- hexagonal Sc5 Si3 in P63/mcm, Pb on the Si site, 1 in 12: rMS-RPBEl (remark: doubtful: it includes the strain energy of another functional's geometry) substitutional energy 0.83 eV
- hexagonal Co1 Pt2 in P-62m, Au on the Pt site (12-fold site), 1 in 18: MACE-MPA-0 (machine-learned potential) substitutional energy 0.66 eV
- monoclinic Al3 Ga4 N7 in Cm, In on the Ga site (site 4 of 4), 1 in 8: optB88-vdW (remark: doubtful: it includes the strain energy of another functional's geometry) substitutional energy 1.59 eV
- L12 Fe3Ga in Pm-3m, Bi substituting for Ga, 1 in 8: HSE06 hybrid DFT substitutional energy 1.40 eV
- La2Te5 in P21/m, Cl substituting for Te (site 5 of 5), 1 in 20: rVV10 (remark: doubtful: it relaxed to a cell whose proportions differ from the given one's by over 8%) substitutional energy -0.59 eV
- SnSb2Te4 in R-3m, Au substituting for Sb, 1 in 8: rVV10 substitutional energy 0.78 eV
- Sn3Si5Ge8 in Pm, Al substituting for Si (site 3 of 5), 1 in 10: HSE06 hybrid DFT (remark: doubtful: it includes the strain energy of another functional's geometry) substitutional energy 0.03 eV
- cubic Fe2 Ir1 Ti1 in F-43m, Au on the Ir site, 1 in 8: SevenNet-l3i5 (machine-learned potential) substitutional energy 1.04 eV
- HfNi3Zn2 in P-3m1, In substituting for Zn (next to 3 Hf, 8 Ni and 3 Zn), 1 in 12: AM05 (remark: doubtful: it includes the strain energy of another functional's geometry) substitutional energy 0.30 eV
- NiAs-type AuSn, Li on the Au site, 1 in 16: r2SCAN meta-GGA substitutional energy -0.47 eV
- hexagonal Hf6 Rh1 Sn2 in P-62m, Sc on the Hf site (13-fold site), 1 in 18: BLYP (remark: doubtful: it includes the strain energy of another functional's geometry) substitutional energy -0.41 eV
- hexagonal Ba1 Ir1 in P63/mmc, Pd on the Ir site (site 1 of 2), 1 in 16: DFT (PBEsol) substitutional energy -0.56 eV
- triclinic Al4 W1 in P1, Bi on the W site (11-fold site), 1 in 6: HSE06 hybrid DFT (remark: doubtful: it includes the strain energy of another functional's geometry) substitutional energy 3.67 eV
- rhombohedral Al3 As4 Ga1 in R3m, Sn on the Al site (site 4 of 6), 1 in 18: PET-OMat-S (machine-learned potential) substitutional energy 1.25 eV
- trigonal Cu2 In3 in P-3m1, Sn on the In site (11-fold site), 1 in 18: HSE06 hybrid DFT (remark: doubtful: it includes the strain energy of another functional's geometry) substitutional energy 0.23 eV
- monoclinic C5 Hf2 Zr3 in C2/m, N on the C site (next to 4 Hf and 2 Zr), 1 in 15: r2SCAN meta-GGA substitutional energy -2.20 eV